formula  space group  system  theory  remark  result
silicon carbide  F-43m, cubic  Ga_Si substitutional defect at a 30° Shockley partial with C core, Burgers vector 1/6⟨112⟩, line along ⟨110⟩, glide plane (111), core structure: glide set, with its core atoms paired along the line, one defect per 12.3 Å of line  HSE06 on r2SCAN geometries  the same calculation in r2SCAN missed its lab check in Si  Eb to the dislocation (Eb > 0 attractive), EF − E_VBM = 0.53 eV 0.84 eV; Eb to the dislocation (Eb > 0 attractive), EF − E_VBM = 2.23 eV 0.46 eV
silicon  Fd-3m, cubic  interstitial F at the full screw dislocation core, Burgers vector 1/2⟨110⟩, line along ⟨110⟩, core structure: glide set, reconstructed with a double period, one defect per 15.4 Å of line  HSE06 on r2SCAN geometries  the same calculation in r2SCAN missed its lab check  Eb to the dislocation (Eb > 0 attractive), EF − E_VBM = 0.22 eV 1.26 eV; Eb to the dislocation (Eb > 0 attractive), EF − E_VBM = 0.95 eV 1.29 eV
GaAs  F-43m  Cu on Ga's site at the Ga core of the Frank partial of vacancy type, Burgers vector 1/3⟨111⟩, line along ⟨110⟩, fault plane (111), lowest core structure found, one defect per 16.0 Å of line  HSE06 on r2SCAN geometries  the same calculation in r2SCAN missed its lab check in Si  defect–dislocation binding energy at midgap EF, q = 0 at the core and q = -2 in the bulk, positive for attraction 1.01 eV; segregation energy to the dislocation for charge state 0, sign chosen so that positive means attraction 1.77 eV; segregation energy to the dislocation for charge state -2, sign chosen so that positive means attraction 0.69 eV